[r2SCAN] Y2MnNi2Ge5 (Ibam): shear modulus = 52 GPa, Young's modulus = 132 GPa
[r2SCAN] Fe-Cu-Al compound FeCuAl2 (P4/mmm): net magnetic moment = 0.00 μB per atom
[r2SCAN+rVV10] praseodymium zirconium chloride (PrZrCl7) (P-1): volume = 27.5 Å³ per atom
[r2SCAN+U] YFeSc2O6 (P63/mmc): computed band gap = 1.62 eV
[LDA] Y-Fe-Pb compound Y12Fe5Pb (Immm), (101) facet (remark: perhaps lowered by a distortion): surface energy = 1.30 J/m²
[r2SCAN+D4] Hf2V (P-3m1): volume = 19.9 Å³ per atom
[r2SCAN] MgGaAl2ZrN5 (R3m): computed band gap = 2.08 eV
[r2SCAN] GaSbO4 (I41md), no spin: formation energy = -1.80 eV per atom
[r2SCAN] Ca3AsP (Pnma): bulk modulus = 48 GPa
[HSE06] iridium tungsten oxide (Ir2WO6) (P4_2/mnm): computed band gap = 0.74 eV
[r2SCAN+rVV10] RuSe2 (Pa-3): formation energy = -0.55 eV per atom [observed: formation enthalpy -175.3 kJ/mol (298.15 K, weighted average of second- and third-law evaluations, selenium vapour pressure)]
[r2SCAN] GdB2C (R-3m) (remark: the magnetic order is undecided): net magnetic moment = 0.00 μB per atom
[r2SCAN] Hf2Mn4AuGa2C3 (Cmcm): net magnetic moment = 0.00 μB per atom
[r2SCAN+U] CuMn2F6 (C2/m): net magnetic moment = 1.00 μB per atom
[HSE06] sodium silver iron sulfide (NaAg2Fe5S9) (P2_1): computed band gap = 1.41 eV
[r2SCAN] chromium cobalt phosphide (CrCoP) (Pnma): formation energy = -0.56 eV per atom